Nb<sub>3</sub>Te (space group Pm-3n, cubic) by r2SCAN+rVV10 → heat of formation -0.26 eV atom⁻¹
Tl<sub>6</sub>In<sub>6</sub>Se<sub>11</sub>S (space group C2/m, monoclinic) by r2SCAN+rVV10 → cell volume per atom 26.3 Å3/atom
Mn<sub>2</sub>BiSb (space group P-6m2, hexagonal) by r²SCAN → net transport spin polarization along the majority-spin direction 66 %
LiMg<sub>4</sub>InSn (space group P4/mmm, tetragonal) by PBEsol → calculated E<sub>g</sub> 0.00 eV
TiSiSe4 (space group Cmcm) by HSE06 → calculated E<sub>g</sub> 0.00 eV
AgPbMgF5 (space group Pbcn) by r²SCAN → clamped-ion dielectric permittivity ε(∞) 3.09, lowest optical phonon frequency at Γ 19 cm⁻¹, maximum zone-center phonon frequency with LO-TO splitting 545 cm⁻¹, polar coupling factor 1/ε(∞) − 1/ε(0) 0.282
CsLa2CuTeSe3 (space group Cmcm), element: Cu by PBEsol, harmonic → PBEsol rms displacement of Cu along one axis at 298 K 0.134 angstrom
MgPdAs (space group I4/mmm, tetragonal) by r2SCAN, from the optical spectrum → plasma frequency of the Drude term 4.32 eV